{"formula": "CCF2 on Rh(100)", "xc": "rev-vdW-DF2", "remark": "this method missed its lab check", "ΔE_f (vs. CH4(g), HF(g), H2(g)) [eV]": 2.88}
{"formula": "elementary step cyclo[CH(SiCl3)CHCHCHCH]* → C5H5* + SiCl3* on Si-terminated ZrSi2(021) (axes c < a < b)", "xc": "harmonic transition-state theory on optB88-vdW//rev-vdW-DF2", "remark": "the same calculation in rev-vdW-DF2 missed its lab check on barriers", "log10 of the rate constant of the forward reaction in s⁻¹ at 200 °C": -2.1, "log10 of the rate constant of the forward reaction in s⁻¹ at 300 °C": 0.8, "log10 of the rate constant of the forward reaction in s⁻¹ at 400 °C": 2.8, "300 °C reverse rate constant per site at unit coverages, log10(k/s⁻¹)": -4.6, "log10 of the reactive sticking coefficient at 300 °C": -5.4}
{"formula": "amorphous In-Ga-Zn oxide (In:Ga:Zn = 1:2:1)", "case": "O atom (bonded to 3 Ga and 1 Zn at 1.94 to 2.06 Å), defect-free, quenched sample 8", "xc": "r2SCAN with semicore states", "remark": "such values missed their lab check; a learned potential made the glass", "¹⁷O QCC (C_Q) [MHz]": 2.95}
{"formula": "unmodified iridium (111)", "case": "ordered monolayer of the thiol C2H6S (R-SH → RS* + ½ H2, R = ethyl), 3.93 molecules per nm², 1 per cell", "xc": "optB88-vdW on rev-vdW-DF2 geometries", "remark": "this kind of calculation missed its lab check; such changes were mostly too negative; noisy by about 0.05 eV", "work-function modification Δϕ due to the coating [eV]": -1.96}
{"formula": "shorted metal-ferroelectric-metal structure of Pca2_1 Hf0.5Zr0.5O2(001) with Ti-terminated TiN(111) as top and bottom electrodes", "case": "8 cation planes thick, ordered alloy, rock-salt TiN strained to fit the film, abrupt single-domain model, polarization counted from cubic fluorite, with W in place of all the outermost cations and 1 O added for each outermost cation at its top interface, polarized away from the top interface", "xc": "RPBE on r2SCAN+rVV10 geometries", "remark": "not checked against measurements; the film became distorted at an interface; the reference film became distorted at an interface", "electron barrier shift ΔΦ_e at the upper interface (nonstoichiometric minus stoichiometric) [eV]": 1.17}
{"formula": "amorphous SiO2 with 4.1 OH per nm²", "case": "C atom (in C3H9OSi; bonded to 2 H, O and C) of the adsorbed product of the step O-H* + SiHMe(OEt)2 → O-SiHMe(OEt)* + EtOH, coverage 0.69 per nm²", "xc": "HSE06 ΔSCF on r2SCAN+rVV10 geometries", "remark": "not checked against measurements; one small patch, and a learned potential made the glass; the surface is metastable, as it has a lower form; the product may have lower forms", "core-level C 1s binding-energy shift (relative to C bonded to 2 H, O and C in gaseous SiHMe(OEt)2) [eV]": -0.02}
{"formula": "perovskite BaZrO3 with 2 In for Zr and 1 O vacancy in 8 formula units", "case": "lowest arrangement found, stress-free, space group Pmm2, pseudocubic axes a ≤ b ≤ c", "xc": "DFT-PBEsol", "remark": "the same calculation in PBEsol on the r2SCAN+rVV10 structure missed its lab check", "ion-clamped dielectric constant in the a direction": 4.89, "high-frequency relative permittivity ε_∞ in the b direction": 4.72, "high-frequency dielectric constant along c": 4.95}
{"formula": "hexagonal VN", "sg": "P-6m2, No. 187", "case": "vacancy-assisted germanium migration, on V's site, paired with a vacancy of V", "xc": "PBEsol on r2SCAN geometries", "remark": "not checked against measurements; a structure wasn't relaxed in its final electronic state; activation energies built on it missed their lab check", "barrier to migration parallel to the (001) plane [eV]": 2.76, "upper bound on the migration barrier for three-dimensional diffusion [eV]": 3.00, "peak energy of the highest impurity–vacancy exchange step, measured from the most strongly bound impurity–vacancy pair [eV]": 0.46}
{"formula": "protonolysis reaction BBr3(g) + (CH3)2NNH2(g) → BBr2NHN(CH3)2(g) + HBr(g)", "xc": "PW6B95-D3(BJ)//ωB97X-D3(BJ)", "ΔH_rxn at 298 K [kJ/mol]": -70.9}
{"formula": "SiH3CH3(ads) → SiH2CH3(ads) + H(ads) on CoSi2(111) (Si termination, Cl precoverage 9.9 nm⁻²)", "case": "1.12 nm² cell", "xc": "harmonic transition-state theory on rev-vdW-DF2", "remark": "this method missed its lab check on clean surfaces' barriers; the surface itself rearranges; the layer has a lower arrangement that the search missed; the layer rearranges into a higher form than its reference, and a lower one may exist; may include a further rebuilding of the surface", "log10 of the rate constant of the forward reaction in s⁻¹ at 200 °C": -13.1, "log10 of the rate constant of the forward reaction in s⁻¹ at 300 °C": -8.9, "log10 of the rate constant of the forward reaction in s⁻¹ at 400 °C": -6.0}
{"formula": "Mo(110) (clean)", "case": "band of the up-and-down vibration of H bonded to three Mo (mixed with the in-plane vibration of H bonded to three Mo; the higher in wavenumber of 2 such; one mode per cell) at the reacting site after the step SiH3* → SiH2* + H* (earlier: SiH4 dissociates at its bond to H), 1.1 nm² cell", "xc": "r2SCAN+rVV10", "remark": "not checked against measurements; the product may have lower forms", "IR intensity per cell with the field normal to the surface [km/mol]": 0.2}
{"formula": "2H-MoTe2", "case": "Sr_Mo defect", "xc": "r2SCAN+rVV10", "distance between Sr and its nearest neighbor Te in the -2 charge state [Å]": 3.00, "off-center displacement of Sr (charge state -2) [Å]": 0.05}